Pb2Cd2S3Te [Pm] / SevenNet-0 (machine-learned potential) / bulk modulus 31 GPa
YRhPdIn intermetallic [F4̄3m] / PBEsol / bulk modulus 131 GPa